Computed values

| compound | space group | system | theory | bulk modulus [GPa] | expt. |
|---|---|---|---|---|---|
| Y2TaNbO8 | #2 | periodic 2/2 multilayer | MACE-MPA-0 (machine-learned potential) | 138 | - |
| Re6GaIr | P4/mmm | 1 + 1 superlattice | PET-OMat-S (machine-learned potential) | 291 | - |
| ZnTiCSe | #25 | - | PET-MAD-S 1.6 (machine-learned potential) | 94 | - |
| InBAl2Sb2As2 | #25 | - | MACE-MPA-0 (machine-learned potential) | 57 | - |
| CsSnICl2 | #123 | - | DFT (PBE) | 20 | - |
| Hg4Se2TeS | #156 | periodic 1/1 multilayer | Stillinger-Weber (force field) | 51 | - |
| WSiGe | #67 | periodic 2/2 multilayer | PET-MAD-S 1.6 (machine-learned potential) | 189 | - |
| WS2 | P63/mmc | - | PET-OMat-S+D3(BJ) (machine-learned potential) | 61 | bulk modulus = 61 GPa |